WC gives ordered Mg₀.₂₅Zn₀.₇₅O [P3m1] (+1.6% uniaxial strain along [1-100]) a direction-averaged hole mass mh (harmonic mean) of 0.681 m_0.
LDA gives Pb2BiTaO6 [Amm2] (+1.12% shear strain between [001] and [100]) a direction-averaged hole mass mh (harmonic mean) of 0.583 m_0, a strain-induced change in total energy of -0.078 meV per atom and a shearing stress of -0.131 GPa.
GGA-PBE predicts that Pb₄SnSeTe₄ [Imm2] (-1.2% uniaxial strain along [001]) has a direction-averaged hole mass mh (harmonic mean) of 0.102 m_0, a strain-induced change in total energy of 0.548 meV per atom and a stress along the uniaxial loading direction (positive for tension) of -0.451 GPa.
GGA-PBE gives ordered NaTa₀.₅Nb₀.₅O₃ [R3] (remark: doubtful) a direction-averaged hole mass mh (harmonic mean) of 2.588 m_0.
GGA-PBEsol gives ordered Zr₀.₂₅Ti₀.₇₅O₂ [C222] (+1.5% uniaxial strain along [001]) (remark: doubtful) a direction-averaged hole mass mh (harmonic mean) of 2.367 m_0.
GGA-PBE predicts that ordered Ba₀.₅Ca₀.₅F₂ [P4/mmm] (+3% biaxial strain in the (001) plane, other dimensions held) (remark: doubtful) has a direction-averaged hole mass mh (harmonic mean) of 2.745 m_0.
LDA predicts that Al₃PN₂ [Cmc2₁] (remark: doubtful) has a direction-averaged hole mass mh (harmonic mean) of 1.658 m_0.
GFN1-xTB (tight binding) gives SnSi7C8 [P3m1] a direction-averaged hole mass mh (harmonic mean) of 1.220 m_0, a Voigt–Reuss–Hill shear modulus of 127.0 GPa, a Young's modulus (Voigt–Reuss–Hill average) of 314.9 GPa, an elastic stiffness constant C11 of 397.7 GPa and an elastic stiffness constant C12 of 127.4 GPa.